Computed values

cubic Cu [Fm3̄m, no. 225], Ge_Cu-O_i pair, 108-site supercell, pair separation 4.02 Å, 1 common host neighbor, O coordinated by 6 Cu by DFT-r2SCAN → shortest O-Cu interatomic distance 1.96 Å